Computed values

According to r2SCAN+D3(BJ)-ATM, BaSrZrTaO6 [F-43m, no. 216] (remark: doubtful: the cell and its end members may not have kept one structure) has a ΔE_mix vs. Fm-3m Ba2ZrTaO6 and Fm-3m Sr2ZrTaO6 of 3.557 meV/atom.